Calculated properties

r2SCAN meta-GGA run on Pd8Ga (I4/mmm) finished: lattice parameter a = 8.280 Å, c-axis lattice parameter = 3.875 Å, ρ = 11.51 g/cc, mean nearest-neighbor separation = 2.726 Å
HSE06 hybrid DFT run on Au4 Pd1 Sc1 (C2/m) (remark: doubtful: it includes the strain energy of another functional's geometry) finished: E_form = -0.5 eV atom⁻¹
HSE06 hybrid DFT run on Cd4 Se1 Te4 Zn1 (I-4m2) finished: volume per atom = 33 Å3/atom
HSEsol+SOC run on La1 Ru1 (Pm-3m) finished: VRH Poisson's ratio = 0.359, speed of sound (longitudinal, polycrystalline) = 4.045 km s⁻¹, polycrystalline transverse sound velocity = 1.899 km s⁻¹, Debye temperature from elastic constants = 228.5 K